Computed values

Mo(CH2CHCHCH2)(CH2CHCHCH) adsorbed on Mo(110) / RPBE//rev-vdW-DF2 (remark: the same calculation in rev-vdW-DF2 missed its lab check) / formation energy, ΔE_form, using solid Mo, CH4 gas and H2 gas as references 8.45 eV
CCCHCCHCC on the (10-15) surface of ruthenium / RPBE//rev-vdW-DF2 (remark: the same calculation in rev-vdW-DF2 missed its lab check) / formation energy relative to CH4(g) and H2(g) 9.66 eV
O interstitial in low-density amorphous InGaZnO4 (5.24 g/cm³), peroxide site, distances for charge 0: r(In–O_a) = 2.14, 2.15 Å, r(Zn–O_b) = 2.04 Å, r(In–O_b) = 2.28 Å, EC − EF = 0, ref. ½O2 / HISS (remark: a learned potential made the glass; not checked against measurements, and a related check on crystals missed; one site in one model) / E_f (q = 0) 0.96 eV